DFT results

When rhombohedral ZrPbO$_{3}$ (space group R3m) is calculated with PBE, the energy relative to the Pm-3m phase is -49.96 meV per atom. We ran PBE on TaScO$_{4}$ (space group C2/c) and found that its Debye temperature (elastic) is 422.6 K.